DFT results

Task: estimate the DFT-PBEsol result for PtAg3 [Pm-3m] (remark: without LO-TO splitting).
Answer: maximum zone-center phonon frequency (no LO-TO splitting) 188 1/cm

Q: What does DFT-PBE give for AuAlSe₂ [P6₃/mmc]?
A: The min. optical phonon freq. at Γ (imag. as negative) is 19.85 1/cm.